DFT results

- NiAlP (F-43m), (110) surface, 15.4 Å film: MACE-MPA-0 (machine-learned potential) γ_surf 0.94 J/m^2
- Ta5WRu6 (Immm, No. 71): r2SCAN-L near-Fermi-level density of states (DOS, window half-width ≈ 0.4 eV) 0.540 states/eV per atom
- TiGeO4 (C2/m, No. 12), (110)-oriented surface, film 3.5 angstroms in thickness: r²SCAN E_vac − E_VBM 8.07 eV
- SrCoNi2 (R-3m), (11-20) surface, 4.0 Å film: r²SCAN γ_surf 1.42 J/m^2
- Nb2W2Mo3 (C2/m, No. 12): GGA-PBEsol θD from the mean sound velocity 404.6 K
- Ti2VO6 (Pnnm, No. 58), (100)-oriented surface, film 9.3 angstroms in thickness: HSE (remark: doubtful: the run may have ended in a false, metastable or unconverged electronic or spin state) calculated VBM–CBM gap 1.90 eV
- Al3PAs2 (Pm), neutral As vacancy (site 3 of 4), 48-atom cell, from the pure elements: optB86b-vdW (remark: doubtful: it includes the strain energy of another functional's geometry) E_form 3.89 eV
- InCu3Au4Sn4 (C2/m), (100) surface, 6.6 Å film: HSE (remark: doubtful: it includes the strain energy of another functional's geometry) γ_surf 0.64 J/m^2
- ordered CoGe0.625Si0.375 (R3, No. 146), Si_Ge× defect (site 3 of 3), 32 atoms/cell: r²SCAN near-Fermi-level density of states (DOS, window half-width ≈ 0.4 eV) 0.514 states/eV per atom
- Pb2Ti4O9ClF (Cm, No. 8): r²SCAN volume 13.7 A^3/atom
- In4GaP4As (Imm2, No. 44), (100)-oriented surface, film 6.2 angstroms in thickness: DFT-LDA calculated direct band gap 0.767 eV
- MoNi8 (I4/mmm, No. 139): EAM (force field) (remark: without LO-TO splitting) highest optical phonon frequency at Γ 281 1/cm